Crystal & Symmetry & Theory & Largest local magnetic moment (spin contribution) [μ_B] \\
\hline
NaV₂O₄ & Pmmn & PBE+U & 1.840 \\
Rb₂LiFe₃F₁₂ & C2/m & r²SCAN & 4.270 \\